With rVV10, we obtain for WPt<sub>2</sub>SSe<sub>5</sub> [#156] an incompressibility of 46 GPa.
Calculations on ZnAl<sub>2</sub>SeTe<sub>3</sub> [#1] with PET-MAD-S 1.6+D3(BJ) (machine-learned potential) yield an incompressibility of 37 GPa.
With PET-OMat-S (machine-learned potential), we obtain for LaTaN<sub>2</sub>O [#26] an incompressibility of 157 GPa.
Calculations on Cs2LaAgBr6 [Fm-3m] with PBEsol yield an incompressibility of 25 GPa.